Simulation summary

At the rev-vdW-DF2 level, the surface reaction IrO(CH2CHCHCH2)_ads → IrO_ads + CH2CHCHCH2_ads over Ir(211) (remark: the barrier may be far too high, as the path may not begin at the reactant's lowest pose) shows a r(Ir···C) of the scissile bond in the transition structure of 2.27 angstrom, a modulus of the imaginary harmonic frequency of the transition structure on a rigid slab of 128 cm^-1, a net Bader charge of the adsorbate at the transition state of -0.42 e and a ΔE_ZPE‡ for the forward reaction of -0.02 eV.